First-principles data

r2SCAN with semicore states predicts that a Ga atom (bonded to 6 O at 1.94 to 2.19 Å) in Ga2O3 in the amorphous phase (quenched structure 6, no defects) (remark: such values missed their lab check; a learned potential made the glass) has a ⁷¹Ga QCC (C_Q) of 16.2 MHz. r2SCAN with semicore states gives a Ga atom (bonded to 4 O at 1.84 to 1.90 Å) (the higher in coupling of 2 such) in a-In-Ga-O (cation ratio In:Ga = 1:5) (quenched structure 5, no defects) (remark: such values missed their lab check; a learned potential made the glass) a ⁷¹Ga QCC (C_Q) of -11.3 MHz. LAK on r2SCAN geometries gives a Ga atom (bonded to 4 O; 3.90 Å from the defect) (the lower in coupling of 2 such) at an O vacancy (charge 0; the missing O was bonded to 1 In and 2 Ga; nearest metals Ga at 1.7 Å, Ga at 1.8 Å, In at 2.6 Å, In at 3.2 Å and Zn at 3.5 Å) in amorphous multicomponent oxide with In, Ga and Zn cations in a mole ratio of 2:3:1 (remark: such values missed their lab check; a learned potential made the glass) a ⁷¹Ga QCC (C_Q) of -8.8 MHz. r²SCAN gives a Ga atom (neighbours O at 1.81, 1.82 and 1.88 Å; H at 1.66 Å; nearest metal Zn at 2.93 Å; 1.66 Å from the defect) at an O vacancy holding two H (charge +2; as one H on metal and a hydroxyl; the missing O was bonded to 2 Ga and 1 Zn; nearest metals Zn at 1.7 Å, Ga at 1.8 Å, Ga at 3.0 Å, Ga at 3.1 Å and Ga at 3.6 Å) in a-Ga-Zn-O (cation ratio Ga:Zn = 1:1) (remark: such values missed their lab check; a learned potential made the glass; includes a lasting rearrangement of the glass) a ⁷¹Ga QCC (C_Q) of -14.2 MHz and a η_Q of 0.43.